Compound & Space group & Case & Theory & Remark & [ρ(B) − ρ(0)]/ρ(0) (orbital, B ⊥ J, mean of three axes, Bλ = 100 T nm) [%] & [ρ(B) − ρ(0)]/ρ(0) (orbital, B ⊥ J, mean of three axes, Bλ = 1000 T nm) [%] & Ordinary (orbital) longitudinal magnetoresistance averaged over three axes at a field–mean-free-path product of 100 T nm [%] & Ordinary (orbital) longitudinal magnetoresistance averaged over three axes at a field–mean-free-path product of 1000 T nm [%] \\
\hline
silver subfluoride (Ag2F) & P-3m1 & geometry optimized at the r²SCAN level & LAK + Boltzmann transport with a constant mean free path & not checked against measurements & 0.13 & 11 & 0.029 & 2.3 \\
Zr2Ni3Si4 & Cmce & at the r2SCAN equilibrium geometry, lattice constants ordered a < c < b & LAK + Boltzmann transport with a constant mean free path & not checked against measurements & 2.0 & 50 & 0.77 & 17 \\
MgPd5P & P4/mmm & geometry optimized at the r²SCAN level & HSE06 + Boltzmann transport with a constant mean free path & not checked against measurements & 1.4 & 33 & 0.48 & 9.7 \\
LaCoGe3 & I4mm & r2SCAN structure & LAK + Boltzmann transport with a constant mean free path & not checked against measurements & 0.66 & 29 & 0.23 & 8.5 \\
V3Ga2N & P4132 & geometry optimized at the r²SCAN level & LAK + Boltzmann transport with a constant mean free path & not checked against measurements; a lower, magnetic state may exist & 5.3 & 110 & 1.6 & 19 \\
V-phase Sc2AlSi2 & - & geometry optimized at the r²SCAN level & LAK + Boltzmann transport with a constant mean free path & not checked against measurements & 1.6 & 29 & 0.95 & 19 \\
Sc4Rh7Ge6 & Im-3m & geometry optimized at the r²SCAN level & LAK + Boltzmann transport with a constant mean free path & not checked against measurements & 2.5 & 53 & 1.3 & 19 \\
Mo3B2 & P4/mbm & geometry optimized at the r²SCAN level & r2SCAN + Boltzmann transport with a constant mean free path & not checked against measurements & 1.9 & 34 & 0.78 & 13 \\
Ti3Pd5 & P4/mmm & geometry optimized at the r²SCAN level & r2SCAN + spin-orbit coupling + Boltzmann transport with a constant mean free path & not checked against measurements; the lattice has imaginary phonons at 295 K in one or more functionals & 2.1 & 53 & 0.72 & 11 \\
ScIr3Si7 & R-3c & geometry optimized at the r²SCAN level & LAK + Boltzmann transport with a constant mean free path & not checked against measurements; its Fermi surface is small, so slight doping could change this greatly & 2.5 & 180 & 0.47 & 11 \\
ZrCu4Ag & F-43m & geometry optimized at the r²SCAN level & PBEsol + Boltzmann transport with a constant mean free path & not checked against measurements & 0.83 & 30 & 0.47 & 10 \\
ScAgGe & P-62m & geometry optimized at the r²SCAN level & r2SCAN + Boltzmann transport with a constant mean free path & not checked against measurements & 2.9 & 120 & 1.1 & 22 \\
Zr2Cd & I4/mmm & geometry optimized at the r²SCAN level & HSE06 + Boltzmann transport with a constant mean free path & not checked against measurements & 1.2 & 46 & 0.60 & 15 \\
Rh5Si3 & Pbam & after r2SCAN structural relaxation, unit cell with c < a < b & r2SCAN + Boltzmann transport with a constant mean free path & not checked against measurements & 2.8 & 60 & 1.2 & 25 \\
CaAuAl & Pnma & structure optimized with r2SCAN, axes chosen so that c > a > b & r2SCAN + Boltzmann transport with a constant mean free path & not checked against measurements & 1.9 & 46 & 0.85 & 17 \\
AuGa & Pnma & structure optimized with r2SCAN, axes chosen so that c > a > b & r2SCAN + Boltzmann transport with a constant mean free path & not checked against measurements & 1.9 & 44 & 0.85 & 16 \\
AlB2-type HfB2 & - & geometry optimized at the r²SCAN level & LAK + Boltzmann transport with a constant mean free path & not checked against measurements & 1.7 & 70 & 1.4 & 42 \\
Zr2Ir & I4/mcm & geometry optimized at the r²SCAN level & r2SCAN + Boltzmann transport with a constant mean free path & not checked against measurements; the lattice has imaginary phonons at 295 K in one or more functionals & 1.8 & 47 & 0.89 & 15 \\
Na2PdH2 & I4/mmm & r2SCAN structure & r2SCAN + Boltzmann transport with a constant mean free path & not checked against measurements & 2.3 & 100 & 1.4 & 16 \\
MoCo2B4 & Immm & r2SCAN structure, axes a < b < c & r2SCAN + Boltzmann transport with a constant mean free path & not checked against measurements & 0.81 & 25 & 0.33 & 11 \\
MgAlSi & Pnma & r2SCAN structure, axes b < a < c & r2SCAN + Boltzmann transport with a constant mean free path & not checked against measurements & 2.7 & 57 & 1.4 & 28 \\
HfCo3B2 & P6/mmm & geometry optimized at the r²SCAN level & HSE06 + Boltzmann transport with a constant mean free path & not checked against measurements; the lattice has imaginary phonons at 295 K in one or more functionals & 2.2 & 42 & 1.3 & 21 \\
Heusler Ni2CuSn & - & geometry optimized at the r²SCAN level & PBEsol + Boltzmann transport with a constant mean free path & not checked against measurements; the lattice has imaginary phonons at 295 K in one or more functionals & 0.59 & 16 & 0.15 & 4.9 \\
Y3Os8B6 & Fmmm & r2SCAN-optimized geometry with lattice parameters a < b < c & HSE06 + Boltzmann transport with a constant mean free path & not checked against measurements & 2.6 & 61 & 1.2 & 22 \\
LaAu & Cmcm & r2SCAN structure, axes a < c < b & HSE06 + Boltzmann transport with a constant mean free path & not checked against measurements & 1.6 & 43 & 0.73 & 17 \\
rock-salt TiN & - & geometry optimized at the r²SCAN level & PBEsol + Boltzmann transport with a constant mean free path & not checked against measurements & 0.24 & 8.0 & 0.10 & 2.1 \\
ZrCuGa & P63/mmc & r2SCAN structure & HSE06 + Boltzmann transport with a constant mean free path & not checked against measurements; the lattice has imaginary phonons at 295 K in one or more functionals & 1.4 & 39 & 0.73 & 17 \\
YRhIn & P-62m & geometry optimized at the r²SCAN level & HSE06 + Boltzmann transport with a constant mean free path & not checked against measurements & 3.2 & 54 & 1.9 & 29 \\
Re2SbO6 & C2/c & r²SCAN geometry, b < c < a setting & HSE06 + Boltzmann transport with a constant mean free path & not checked against measurements & 1.2 & 39 & 0.54 & 11 \\
Hf3Cu4Si2 & P-62m & geometry optimized at the r²SCAN level & HSE06 + Boltzmann transport with a constant mean free path & not checked against measurements & 2.4 & 63 & 0.92 & 15 \\
BaPdGe3 & I4mm & geometry optimized at the r²SCAN level & LAK + Boltzmann transport with a constant mean free path & not checked against measurements & 1.4 & 41 & 0.71 & 15 \\
B33 ZrNi & Cmcm & r2SCAN structure, axes a < c < b & r2SCAN + Boltzmann transport with a constant mean free path & not checked against measurements; the lattice has imaginary phonons at 295 K in one or more functionals & 1.0 & 30 & 0.55 & 13 \\